Relaxed structures from a DFT study of these cases:
- N on Si's site with added H near the interface of SiO2 on Si0.75Ge0.25(001) strained to Si
- N on Si's site near the interface of SiO2 on Si0.75Ge0.25(001) strained to Si

They can include metastable forms and reference structures, such as a clean host or a free molecule. Learned potentials proposed many of the starting structures, and made any amorphous part.

A periodic cell (Ge20H7NO69Si112, charge -2), relaxed in r2SCAN:
209
Lattice="10.8886 0 0 0 10.8886 0 0.5327 0.1803 30.2467" pbc="T T T"
O 2.827 8.2 0.141
O 8.339 2.711 0.238
Si 4.412 4.1 0.638
Si 1.672 7.108 0.597
Si 3.948 9.321 0.623
Si 1.291 1.282 0.701
Si 7.461 7.38 0.741
Si 9.157 9.096 0.731
Si 7.264 1.568 0.762
Si 9.449 3.779 0.842
Si 2.819 5.408 1.83
Si 5.591 8.202 1.925
Si 2.837 0.043 1.956
Si 5.694 2.764 2.049
Si 8.323 5.526 1.952
Si 0.106 8.203 1.958
Si 8.306 10.844 2.077
Si 0.056 2.605 2.17
Si 4.211 6.772 3.237
Si 4.223 1.4 3.312
Si 1.508 4.071 3.304
Si 1.479 9.557 3.327
Si 7.006 4.152 3.383
Si 9.706 6.803 3.358
Si 6.862 9.549 3.388
Si 9.622 1.271 3.504
Si 2.876 8.169 4.629
Si 2.882 2.758 4.689
Ge 0.144 5.408 4.741
Ge 5.536 5.445 4.722
Si 8.303 8.183 4.687
Si 8.316 2.752 4.756
Ge 0.133 10.818 4.824
Ge 5.516 10.906 4.769
Ge 1.527 1.395 6.126
Si 4.192 4.077 6.133
Ge 1.538 6.835 6.104
Ge 6.949 6.836 6.117
Si 4.161 9.493 6.114
Ge 6.934 1.409 6.152
Si 9.664 4.054 6.153
Si 9.614 9.473 6.164
Si 11.016 2.719 7.526
Si 5.547 2.754 7.523
Si 2.868 5.446 7.51
Si 8.301 5.422 7.49
Si 5.552 8.189 7.497
Si 11.003 8.151 7.505
Si 2.85 10.868 7.5
Si 8.296 10.881 7.513
Si 4.187 1.373 8.841
Si 9.641 6.79 8.844
Si 9.641 1.36 8.881
Si 1.504 4.071 8.855
Si 6.949 4.077 8.872
Si 4.21 6.826 8.872
Si 1.481 9.513 8.854
Si 6.922 9.531 8.86
Si 2.87 2.736 10.223
Ge 10.986 5.402 10.227
Si 2.861 8.202 10.23
Si 8.291 8.158 10.193
Ge 5.534 10.903 10.232
Si 8.297 2.727 10.253
Ge 5.568 5.434 10.257
Ge 10.992 10.85 10.263
Ge 1.52 1.379 11.638
Si 4.209 4.05 11.644
Ge 1.518 6.785 11.603
Si 9.606 9.458 11.62
Si 4.178 9.561 11.645
Ge 6.903 1.393 11.673
Si 9.634 4.062 11.657
Ge 6.953 6.84 11.667
Si 11.017 2.726 13.002
Si 2.906 5.436 12.999
Si 8.282 5.405 13.043
Si 10.978 8.091 12.964
Si 5.527 8.22 12.997
Si 8.231 10.8 12.967
Si 5.54 2.776 13.104
Si 2.876 10.925 13.069
Si 9.591 1.318 14.222
Si 1.559 4.065 14.336
Si 1.465 9.464 14.259
Si 4.249 6.824 14.357
Si 9.646 6.751 14.391
Si 6.891 9.484 14.419
Si 4.201 1.416 14.511
Si 6.867 4.186 14.474
Si 10.74 10.587 15.472
Si 8.249 2.65 15.604
Ge 11.055 5.379 15.741
Si 2.806 8.154 15.67
Si 8.498 8.308 15.724
Si 3.031 2.995 15.877
Ge 5.885 5.932 15.87
Ge 5.619 10.929 15.86
N 9.646 9.503 16.179
O 0.646 0.454 16.673
Si 9.992 3.556 16.832
Si 4.189 4.741 17.022
H 9.177 10.085 16.953
Si 1.689 6.629 17.068
Si 4.148 9.47 17.054
Si 7.277 1.204 17.194
O 2.195 2.411 17.19
Si 0.661 1.892 17.4
O 2.911 5.652 17.569
O 8.326 0.221 17.801
Ge 7.769 7.648 17.947
H 3.253 10.316 17.901
H 9.547 3.945 18.181
O 6.497 2.147 18.297
O 4.867 4.2 18.416
O 0.916 7.26 18.362
Si 5.652 8.608 18.642
O 9.307 8.384 18.822
O 0.363 1.591 18.95
Si 6.137 3.483 19.093
O 7.439 4.449 19.235
Si 10.495 7.423 19.314
Si 8.174 5.868 19.525
O 9.822 5.928 19.527
O 5.856 9.994 19.522
O 5.021 7.516 19.741
Si 10.816 1.283 20.44
O 5.671 3.111 20.595
O 9.216 1.163 20.741
O 11.078 8.047 20.719
O 0.582 10.743 20.887
Si 5.561 10.422 21.04
O 7.85 6.262 21.091
O 4.543 0.772 21.174
O 0.474 2.533 21.293
O 3.116 2.917 21.342
Si 4.649 7.614 21.312
Si 4.605 2.348 21.518
O 3.118 7.134 21.565
Si 10.86 9.403 21.56
O 6.947 10.887 21.725
O 1.518 4.936 21.754
O 4.888 9.148 21.801
O 9.274 9.656 21.841
Si 8.528 0.206 21.852
Si 1.681 3.318 21.98
O 5.568 6.654 22.234
Si 2.37 6.07 22.52
Si 7.056 6.088 22.47
O 7.018 4.53 22.937
O 5.154 2.571 23.036
O 0.708 9.235 22.999
O 8.771 0.906 23.299
O 3.503 5.252 23.355
O 1.558 2.88 23.53
O 1.472 6.811 23.637
O 7.708 6.962 23.678
Si 6.196 3.486 23.861
H 2.072 3.349 24.192
Si 0.695 8.121 24.153
O 10.085 7.685 24.52
Si 8.117 1.189 24.729
O 7.19 2.515 24.69
O 5.357 4.363 24.943
Si 3.951 5.144 24.887
Si 8.632 7.206 24.971
O 7.234 10.782 25.186
O 1.384 8.707 25.483
O 2.772 4.268 25.592
O 4.085 6.603 25.553
O 9.343 1.461 25.755
O 8.751 5.793 25.775
O 8.03 8.358 25.959
O 5.495 8.825 25.976
H 2.88 10.647 26.118
Si 6.943 9.541 26.182
O 0.773 2.725 26.43
Si 4.57 7.675 26.658
Si 2.176 9.477 26.653
Si 10.17 2.246 26.885
Si 2.058 3.593 26.871
O 9.36 3.605 27.261
Si 8.985 5.185 27.25
O 3.27 8.423 27.271
O 3.144 2.623 27.568
O 5.32 4.154 27.665
O 6.968 10.173 27.683
O 5.404 6.837 27.781
O 1.124 9.979 27.781
O 1.669 4.798 27.863
O 10.202 6.032 27.938
O 5.395 1.446 27.955
O 10.362 1.19 28.108
O 7.619 5.376 28.086
Si 4.595 2.819 28.247
Si 6.035 5.453 28.346
Si 6.174 0.237 28.72
Si 0.597 5.548 28.806
Si 11.038 10.77 28.798
O 9.932 9.739 29.393
O 1.381 6.77 29.509
H 7.712 7.34 29.55
O 5.108 10.209 29.525
O 7.231 0.953 29.699
O 4.437 3.107 29.834
H 2.337 2.401 29.947
O 10.934 4.472 29.865
O 5.771 5.367 29.947
O 0.963 0.341 30.112

A periodic cell (Ge20H7NO69Si112, charge +1, net moment 1 μB), relaxed in r2SCAN:
209
Lattice="10.8886 0 0 0 10.8886 0 0.5327 0.1803 30.2467" pbc="T T T"
O 2.805 8.216 0.126
O 8.321 2.727 0.233
Si 4.406 4.123 0.639
Si 1.644 7.126 0.565
Si 3.926 9.339 0.591
Si 1.268 1.308 0.695
Si 7.447 7.392 0.727
Si 9.138 9.114 0.72
Si 7.249 1.585 0.75
Si 9.432 3.799 0.817
Si 2.802 5.433 1.812
Si 2.821 0.059 1.935
Si 8.312 5.542 1.939
Si 0.093 8.223 1.941
Si 5.574 8.222 1.9
Si 5.688 2.784 2.047
Si 8.295 10.864 2.067
Si 0.043 2.638 2.159
Si 4.2 6.793 3.215
Si 4.213 1.414 3.288
Si 1.499 4.095 3.286
Si 9.7 6.818 3.336
Si 1.471 9.572 3.308
Si 7.004 4.169 3.376
Si 6.848 9.565 3.364
Si 9.615 1.292 3.487
Si 2.871 8.187 4.611
Ge 5.505 0.033 4.745
Si 2.877 2.776 4.662
Si 8.314 2.769 4.748
Ge 0.137 5.426 4.722
Ge 5.531 5.468 4.703
Si 8.297 8.201 4.657
Ge 0.127 10.836 4.803
Ge 1.528 1.412 6.099
Ge 6.927 1.417 6.128
Si 4.19 4.09 6.104
Si 9.669 4.071 6.137
Ge 1.536 6.847 6.081
Ge 6.952 6.857 6.093
Si 4.157 9.512 6.094
Si 9.611 9.484 6.136
Si 0.137 2.735 7.506
Si 5.544 2.768 7.495
Si 8.309 5.446 7.467
Si 2.868 5.454 7.485
Si 5.554 8.209 7.473
Si 11.004 8.164 7.477
Si 2.849 10.889 7.479
Si 8.29 10.885 7.486
Si 4.186 1.394 8.821
Si 9.647 1.363 8.837
Si 1.519 4.079 8.843
Si 6.946 4.099 8.828
Si 4.218 6.833 8.834
Si 9.656 6.803 8.829
Si 1.481 9.527 8.822
Si 6.92 9.543 8.847
Si 2.882 2.749 10.226
Si 8.309 2.748 10.184
Ge 5.569 5.444 10.226
Ge 11.01 5.421 10.22
Si 2.873 8.212 10.184
Si 8.291 8.159 10.174
Ge 5.532 10.924 10.22
Ge 10.99 10.857 10.23
Ge 1.521 1.369 11.608
Ge 6.9 1.458 11.618
Si 9.652 4.048 11.602
Si 4.227 4.079 11.64
Ge 1.568 6.797 11.586
Ge 6.967 6.823 11.642
Si 9.6 9.465 11.586
Si 4.169 9.572 11.61
Si 10.999 8.122 12.928
Si 8.259 10.875 12.909
Si 11.029 2.732 12.968
Si 8.286 5.359 13.016
Si 2.946 5.462 13.028
Si 5.546 8.222 12.956
Si 2.852 10.901 13.049
Si 5.568 2.814 13.107
Si 9.609 1.344 14.206
Si 9.835 6.561 14.216
Si 6.751 9.72 14.24
Si 1.561 4.061 14.297
Si 1.436 9.471 14.285
Si 4.197 1.422 14.423
Si 4.279 6.901 14.383
Si 6.958 4.142 14.537
H 9.373 8.566 15.298
Si 10.641 10.559 15.465
Si 8.309 2.575 15.706
Si 2.757 8.142 15.675
Si 2.989 2.924 15.812
Ge 11.062 5.316 15.804
Ge 5.832 5.845 15.907
N 9.452 9.375 15.912
Ge 5.495 10.902 15.894
O 11.178 0.325 16.85
O 2.156 2.165 17.021
Si 10.02 3.513 16.956
Si 4.157 4.611 17.067
Si 1.727 6.572 17.092
Si 3.887 9.578 17.091
Si 7.202 1.091 17.19
Si 8.648 9.218 17.42
Si 0.633 1.787 17.466
O 2.929 5.573 17.608
Ge 7.012 7.389 17.643
H 2.951 10.543 17.729
O 8.098 10.73 17.765
O 4.888 3.924 18.34
H 9.591 3.956 18.295
O 6.719 2.018 18.436
O 0.968 7.23 18.367
O 9.698 8.817 18.604
Si 5.225 8.56 18.69
O 0.51 1.559 19.04
Si 6.205 3.396 19.12
O 7.4 4.501 19.129
Si 10.531 7.567 19.237
O 9.572 6.247 19.251
Si 7.956 6.01 19.436
O 5.772 9.874 19.517
O 4.574 7.539 19.794
Si 10.904 1.233 20.528
O 5.729 3.092 20.613
O 9.285 1.083 20.705
O 11.026 8.039 20.697
O 7.724 6.326 21.014
Si 5.552 10.382 21.048
O 0.659 10.69 20.964
O 4.585 0.773 21.142
O 3.152 2.926 21.296
O 0.511 2.489 21.382
Si 4.457 7.636 21.419
Si 4.629 2.343 21.532
Si 10.901 9.36 21.634
O 6.993 10.812 21.61
O 1.502 4.888 21.84
O 2.947 7.21 21.793
O 4.847 9.156 21.848
Si 8.556 0.174 21.851
O 9.318 9.632 21.882
Si 1.744 3.277 22.041
O 5.461 6.63 22.17
Si 6.963 6.109 22.435
Si 2.285 6.027 22.679
O 6.975 4.545 22.866
O 5.16 2.57 23.043
O 0.768 9.103 23.029
O 8.736 0.919 23.265
O 3.49 5.235 23.415
O 1.723 2.764 23.563
O 7.608 6.985 23.633
O 1.345 6.667 23.816
Si 6.206 3.508 23.855
H 2.212 3.232 24.247
Si 0.619 8.045 24.241
O 9.961 7.721 24.463
Si 8.107 1.198 24.72
O 7.22 2.55 24.66
O 5.393 4.391 24.944
Si 3.965 5.135 24.946
Si 8.529 7.215 24.947
O 7.199 10.801 25.152
O 2.812 4.217 25.627
O 4.072 6.603 25.586
O 1.253 8.646 25.58
O 9.345 1.447 25.728
O 8.672 5.801 25.739
O 7.937 8.361 25.935
O 5.425 8.872 25.98
H 2.803 10.599 26.038
Si 6.884 9.571 26.167
O 0.75 2.735 26.427
Si 4.535 7.702 26.681
Si 2.118 9.467 26.67
Si 10.144 2.257 26.869
Si 2.035 3.588 26.895
O 9.316 3.613 27.214
Si 8.937 5.191 27.215
O 3.222 8.428 27.289
O 3.091 2.618 27.635
O 5.239 4.2 27.673
O 6.944 10.213 27.66
O 1.64 4.827 27.842
O 5.388 6.883 27.803
O 1.12 10.028 27.815
O 10.16 6.039 27.895
O 5.385 1.489 27.951
O 10.319 1.217 28.107
O 7.579 5.376 28.068
Si 4.56 2.842 28.264
Si 6 5.481 28.344
Si 6.151 0.268 28.704
Si 0.557 5.573 28.771
Si 11.003 10.807 28.805
O 9.903 9.76 29.391
O 1.334 6.794 29.492
H 7.707 7.338 29.538
O 5.081 10.233 29.502
O 7.205 0.96 29.706
O 10.903 4.498 29.841
H 2.324 2.424 29.945
O 4.436 3.114 29.86
O 5.761 5.39 29.954
O 0.898 0.383 30.139

A periodic cell (Ge20H7NO69Si112, charge +2), relaxed in r2SCAN:
209
Lattice="10.8886 0 0 0 10.8886 0 0.5327 0.1803 30.2467" pbc="T T T"
O 2.845 8.215 0.127
O 8.361 2.728 0.237
Si 4.433 4.135 0.629
Si 1.678 7.128 0.56
Si 3.966 9.338 0.592
Si 1.299 1.302 0.682
Si 7.282 1.585 0.736
Si 7.482 7.388 0.735
Si 9.171 9.113 0.723
Si 9.472 3.799 0.822
Si 2.837 5.439 1.819
Si 2.856 0.061 1.935
Si 0.129 8.227 1.946
Si 5.614 8.224 1.914
Si 5.722 2.791 2.038
Si 8.351 5.543 1.952
Si 8.328 10.869 2.067
Si 0.085 2.632 2.162
Si 4.235 6.797 3.222
Si 4.25 1.421 3.287
Si 1.538 4.096 3.291
Si 9.74 6.826 3.348
Si 1.508 9.576 3.311
Si 7.037 4.168 3.377
Si 6.894 9.571 3.375
Si 9.646 1.297 3.487
Si 2.911 8.194 4.623
Si 2.92 2.784 4.675
Ge 0.182 5.434 4.731
Ge 5.57 5.473 4.713
Si 8.347 8.214 4.682
Ge 5.547 0.044 4.752
Si 8.35 2.774 4.758
Ge 0.16 10.842 4.809
Ge 1.563 1.414 6.101
Ge 6.969 1.422 6.143
Si 4.237 4.096 6.121
Si 9.707 4.082 6.141
Ge 1.583 6.852 6.095
Ge 6.987 6.868 6.099
Si 4.201 9.523 6.099
Si 9.668 9.496 6.171
Si 0.174 2.744 7.511
Si 5.594 2.778 7.521
Si 2.917 5.468 7.51
Si 8.354 5.468 7.47
Si 0.194 8.181 7.515
Si 5.59 8.217 7.489
Si 2.893 10.903 7.483
Si 8.326 10.894 7.517
Si 4.22 1.399 8.831
Si 1.561 4.08 8.848
Si 7.004 4.125 8.839
Si 9.7 6.826 8.831
Si 9.699 1.375 8.855
Si 4.269 6.843 8.87
Si 1.589 9.529 8.871
Si 6.947 9.549 8.872
Si 2.923 2.758 10.239
Si 8.36 2.779 10.195
Ge 11.056 5.443 10.217
Si 8.334 8.167 10.188
Ge 5.531 10.916 10.242
Ge 11.058 10.865 10.232
Ge 5.627 5.462 10.257
Si 2.991 8.234 10.286
Ge 1.601 1.344 11.628
Ge 6.909 1.486 11.568
Si 4.268 4.09 11.647
Si 9.728 4.067 11.611
Ge 1.617 6.796 11.597
Si 9.658 9.481 11.575
Ge 7.033 6.834 11.684
Si 4.325 9.55 11.783
Si 8.311 0.078 12.799
Si 11.015 8.106 12.939
Si 0.245 2.768 12.951
Si 8.344 5.364 13.048
Si 3.018 5.501 13.039
Si 5.588 2.799 13.094
Si 2.859 10.858 13.13
Si 5.839 8.283 13.163
Si 9.627 1.427 14.105
Si 1.647 4.075 14.299
Si 9.873 6.576 14.254
Si 4.258 1.385 14.435
Si 4.35 6.955 14.392
Si 1.351 9.449 14.372
Si 6.966 4.133 14.519
Si 7.338 9.741 14.521
Si 10.35 10.514 15.348
N 8.834 9.523 15.597
Si 8.332 2.592 15.677
Si 2.772 8.134 15.702
Si 2.962 2.805 15.804
Ge 11.103 5.295 15.8
Ge 5.585 10.836 15.841
Ge 5.766 5.748 15.907
O 10.813 0.216 16.808
O 2.021 1.894 16.822
Si 10.034 3.498 16.951
Si 7.141 1.156 17.149
Si 4.123 4.479 17.083
Si 1.782 6.512 17.097
Si 3.923 9.597 17.079
Si 8.508 9.034 17.216
Si 0.509 1.639 17.371
O 2.944 5.488 17.635
Ge 6.883 7.285 17.671
H 3.022 10.616 17.677
O 8.074 10.687 17.89
O 9.776 8.699 18.17
O 4.901 3.829 18.35
H 9.612 3.919 18.301
O 1.022 7.143 18.385
O 6.792 1.991 18.493
Si 5.174 8.559 18.717
H 8.397 10.904 18.791
O 0.482 1.4 18.954
Si 10.523 7.548 19.092
Si 6.212 3.362 19.165
O 7.395 4.475 19.169
O 9.534 6.259 19.186
Si 7.939 5.99 19.455
O 5.79 9.841 19.553
O 4.5 7.554 19.811
Si 10.889 1.208 20.469
O 10.899 8.154 20.525
O 9.248 0.997 20.599
O 5.716 3.043 20.642
O 7.745 6.313 21.032
O 0.646 10.715 21.017
Si 5.536 10.359 21.082
O 4.556 0.739 21.16
O 0.466 2.525 21.242
O 3.118 2.886 21.298
Si 4.431 7.62 21.442
Si 4.595 2.31 21.557
Si 10.869 9.358 21.609
O 6.98 10.821 21.617
O 1.492 4.889 21.792
O 2.925 7.205 21.829
Si 8.541 0.18 21.858
O 4.85 9.13 21.884
O 9.296 9.64 21.915
Si 1.69 3.273 21.985
O 5.454 6.594 22.137
Si 6.952 6.08 22.442
Si 2.271 5.993 22.682
O 6.956 4.511 22.85
O 0.769 8.987 22.947
O 5.128 2.544 23.063
O 8.748 0.992 23.222
O 3.48 5.189 23.392
O 1.585 2.76 23.503
O 7.577 6.952 23.648
O 1.323 6.598 23.833
Si 6.189 3.486 23.858
H 2.085 3.193 24.204
Si 0.607 7.995 24.215
O 9.941 7.706 24.424
Si 8.123 1.202 24.704
O 7.204 2.531 24.662
O 5.387 4.383 24.937
Si 3.953 5.114 24.93
Si 8.523 7.192 24.947
O 7.249 10.772 25.102
O 4.07 6.595 25.545
O 1.243 8.645 25.528
O 2.8 4.194 25.603
O 9.362 1.456 25.705
O 8.696 5.784 25.738
O 7.944 8.341 25.935
O 5.438 8.869 25.946
H 2.79 10.594 25.991
Si 6.899 9.564 26.141
O 0.762 2.723 26.43
Si 4.54 7.697 26.639
Si 2.113 9.459 26.626
Si 10.154 2.25 26.866
Si 2.046 3.58 26.893
O 9.326 3.603 27.221
Si 8.954 5.184 27.22
O 3.222 8.422 27.238
O 3.108 2.619 27.634
O 6.956 10.229 27.623
O 5.255 4.199 27.663
O 1.658 4.827 27.832
O 5.392 6.88 27.764
O 1.12 10.014 27.779
O 10.177 6.031 27.901
O 5.401 1.491 27.954
O 10.32 1.199 28.095
O 7.592 5.382 28.062
Si 4.577 2.845 28.262
Si 6.01 5.488 28.326
Si 6.18 0.271 28.692
Si 0.583 5.574 28.77
Si 11.025 10.797 28.787
O 9.934 9.752 29.394
O 1.367 6.794 29.49
H 7.739 7.33 29.548
O 5.129 10.226 29.504
O 7.245 0.962 29.687
O 10.941 4.501 29.848
H 2.358 2.429 29.946
O 4.459 3.123 29.858
O 5.768 5.408 29.937
O 0.941 0.381 30.107

A periodic cell (Ge20H7NO69Si112, charge +2), relaxed in r2SCAN:
209
Lattice="10.8886 0 0 0 10.8886 0 0.5327 0.1803 30.2467" pbc="T T T"
O 2.841 8.2 0.137
O 8.357 2.717 0.241
Si 4.426 4.121 0.638
Si 1.676 7.112 0.565
Si 3.958 9.327 0.604
Si 1.296 1.283 0.692
Si 7.277 1.576 0.743
Si 7.476 7.375 0.736
Si 9.162 9.101 0.723
Si 9.473 3.787 0.82
Si 2.833 5.427 1.827
Si 2.85 0.045 1.948
Si 8.349 5.529 1.95
Si 0.122 8.212 1.944
Si 5.611 8.21 1.917
Si 5.715 2.777 2.044
Si 8.323 10.856 2.069
Si 0.083 2.621 2.164
Si 4.234 6.783 3.227
Si 4.247 1.404 3.293
Si 1.536 4.082 3.296
Si 9.736 6.811 3.347
Si 1.5 9.557 3.315
Si 7.035 4.154 3.376
Si 6.891 9.557 3.377
Si 9.645 1.282 3.487
Si 2.906 8.177 4.625
Si 2.916 2.767 4.679
Ge 0.177 5.418 4.732
Ge 5.568 5.457 4.714
Si 8.343 8.198 4.681
Si 8.346 2.758 4.756
Ge 0.155 10.825 4.81
Ge 5.544 10.915 4.755
Ge 1.561 1.395 6.101
Ge 6.967 1.405 6.143
Si 4.236 4.078 6.122
Si 9.703 4.063 6.14
Ge 1.58 6.833 6.096
Ge 6.986 6.852 6.099
Si 4.198 9.504 6.099
Si 9.663 9.477 6.171
Si 0.169 2.723 7.508
Si 5.592 2.759 7.52
Si 2.914 5.447 7.509
Si 8.351 5.45 7.468
Si 0.19 8.161 7.514
Si 5.586 8.198 7.487
Si 2.891 10.883 7.483
Si 8.322 10.875 7.516
Si 4.219 1.379 8.83
Si 1.557 4.057 8.844
Si 7.001 4.108 8.836
Si 9.699 6.804 8.83
Si 9.694 1.355 8.853
Si 4.266 6.823 8.867
Si 1.584 9.509 8.868
Si 6.944 9.528 8.87
Si 2.918 2.735 10.236
Si 8.358 2.764 10.192
Ge 11.052 5.415 10.214
Si 8.329 8.143 10.185
Ge 11.053 10.843 10.227
Ge 5.534 10.897 10.24
Ge 5.624 5.441 10.254
Si 2.986 8.212 10.279
Ge 1.591 1.323 11.622
Ge 6.91 1.472 11.565
Si 9.725 4.045 11.617
Si 4.266 4.065 11.641
Ge 1.619 6.764 11.588
Si 9.655 9.456 11.57
Ge 7.032 6.807 11.682
Si 4.319 9.528 11.77
Si 8.318 10.956 12.791
Si 11.01 8.065 12.923
Si 0.242 2.743 12.958
Si 3.017 5.471 13.036
Si 5.582 2.778 13.092
Si 8.336 5.335 13.056
Si 5.83 8.263 13.146
Si 2.856 10.838 13.112
Si 9.62 1.417 14.128
Si 1.648 4.049 14.305
Si 9.878 6.538 14.256
Si 1.355 9.413 14.337
Si 4.247 1.359 14.422
Si 4.355 6.925 14.378
Si 6.966 4.096 14.529
Si 7.312 9.726 14.482
Si 10.332 10.449 15.293
N 8.833 9.442 15.517
Si 8.286 2.526 15.705
Si 2.774 8.103 15.677
Si 2.947 2.758 15.808
Ge 11.092 5.245 15.816
Ge 5.579 10.853 15.842
Ge 5.758 5.719 15.905
O 1.975 1.811 16.772
O 10.81 10.941 16.826
Si 10.013 3.425 16.945
Si 3.914 9.58 17.046
Si 4.124 4.439 17.101
Si 1.795 6.477 17.071
Si 7.174 1.045 17.227
Si 8.371 9.143 17.158
Si 0.476 1.545 17.35
O 2.943 5.457 17.642
H 2.987 10.578 17.642
Ge 6.869 7.303 17.674
O 8.014 10.613 17.801
H 10.463 9.622 17.891
O 9.887 8.816 18.07
H 9.657 3.85 18.317
O 4.924 3.83 18.372
O 1.061 7.169 18.364
O 6.811 1.987 18.499
Si 5.159 8.594 18.718
O 0.455 1.277 18.926
O 7.436 4.497 19.126
O 9.522 6.381 19.138
Si 10.595 7.57 19.104
Si 6.261 3.363 19.156
Si 7.929 6.021 19.441
O 5.741 9.902 19.523
O 4.516 7.592 19.835
Si 10.916 1.291 20.477
O 10.946 8.289 20.471
O 9.303 1.179 20.714
O 5.805 3.087 20.657
O 7.782 6.301 21.028
O 4.561 0.807 21.149
O 0.586 2.664 21.067
Si 5.555 10.434 21.053
O 0.677 10.822 21.095
O 3.21 3.016 21.274
Si 4.484 7.689 21.466
Si 4.654 2.374 21.551
Si 10.876 9.455 21.619
O 6.997 10.919 21.562
O 1.552 5.003 21.746
Si 8.552 0.27 21.85
Si 1.757 3.384 21.908
O 2.978 7.307 21.889
O 4.917 9.197 21.888
O 9.296 9.713 21.859
O 5.502 6.648 22.148
Si 6.991 6.106 22.451
Si 2.313 6.071 22.695
O 6.981 4.547 22.888
O 0.747 9.012 22.945
O 5.161 2.579 23.07
O 8.727 0.98 23.275
O 1.571 2.832 23.405
O 3.5 5.236 23.403
O 7.643 6.987 23.635
O 1.337 6.642 23.84
Si 6.207 3.516 23.886
H 2.056 3.221 24.142
Si 0.626 8.039 24.232
O 9.972 7.748 24.499
Si 8.095 1.204 24.744
O 7.208 2.556 24.702
Si 3.947 5.121 24.947
O 5.39 4.409 24.958
Si 8.543 7.217 24.968
O 7.197 10.788 25.134
O 1.305 8.716 25.507
O 2.791 4.173 25.58
O 4.034 6.587 25.595
O 8.699 5.801 25.747
O 9.332 1.431 25.756
O 7.93 8.355 25.945
O 5.419 8.855 25.964
H 2.843 10.639 26.076
Si 6.873 9.565 26.16
O 0.752 2.703 26.41
Si 4.524 7.693 26.675
Si 2.137 9.493 26.658
Si 10.148 2.247 26.884
Si 2.032 3.569 26.873
O 9.335 3.613 27.224
Si 8.95 5.19 27.228
O 3.216 8.431 27.28
O 3.093 2.62 27.631
O 6.935 10.216 27.646
O 5.239 4.197 27.673
O 1.631 4.822 27.8
O 5.384 6.878 27.794
O 1.108 10.022 27.788
O 10.163 6.039 27.924
O 5.384 1.487 27.963
O 10.331 1.219 28.129
O 7.581 5.373 28.06
Si 4.559 2.842 28.268
Si 6.002 5.479 28.339
Si 6.162 0.269 28.706
Si 0.578 5.562 28.768
Si 11.016 10.797 28.805
O 9.919 9.749 29.395
O 1.377 6.771 29.491
H 7.731 7.318 29.548
O 5.109 10.228 29.52
O 7.232 0.96 29.694
O 10.945 4.48 29.843
H 2.349 2.394 29.938
O 4.437 3.119 29.864
O 5.772 5.39 29.951
O 0.929 0.354 30.137
